First-principles data

When Ca2MgO3 (P-3m1) is calculated with WC, the E_form is -2.90 eV/atom. We ran HSE06 hybrid DFT on Hf2VN3 (Immm) and found that its calculated bandgap energy is 0.00 eV. We ran r2SCAN+SOC on TaAl (P2_13) (in the unit cell of TaSn) and found that its density of states within about 0.2 eV of the Fermi energy is 0.828 states/eV per atom. We ran r2SCAN meta-GGA on MgBe2SeS2 (Cc) (-2.4% uniaxial strain along [001]) and found that its lowest zone-center optical phonon frequency (negative if imaginary) is 93.33 cm^-1.